Simulation summary

We ran HSE06 on r2SCAN geometries on an In atom (bonded to 5 O; 3.79 Å from the defect) at an O vacancy (charge +2; the missing O was bonded to 2 In and 1 Ga; nearest metals Ga at 1.7 Å, In at 2.5 Å, In at 2.7 Å, Zn at 3.1 Å and In at 3.4 Å) in amorphous InGaZnO4 of low density (4.75 g/cm³) (remark: such values missed their lab check, which had only other elements; a learned potential made the glass) and found that its indium-115 quadrupolar coupling C_Q is 209 MHz. We ran r2SCAN+rVV10 on the P21/c monoclinic phase of ZrO2 with Ti dopants occupying 18.8% of cation sites (stress-free, Zr26Ti6O64 SQS supercell, one configuration) and found that its average Bader charge of Ti is 2.34 e, its average Bader charge of Zr is 2.68 e and its average Bader charge of O is -1.31 e. When aqueous [In(H2PO4)2(H2O)4]⁺ (octahedral, singlet, ligand bound by 2 phosphoryl O, protonated at phosphoryl O ×4; ligand, in any protonation state: phosphate) is calculated with ωB97M-V/SMD//B3LYP-D4 with 12 explicit outer waters, the net intrinsic atomic orbital charge of the outer-sphere water molecules is 0.62 e. When tantalum replacing aluminum at the fault corresponding to the peak of the [001](110) GSFE curve of RuAl [#221] is calculated with r²SCAN (remark: this method probably overstates the magnetism), the local magnetic moment on Ta in the site adjacent to the fault plane is 0.03 Bohr magnetons and the m_Ta away from the fault (bulk-like site) is 0.00 Bohr magnetons.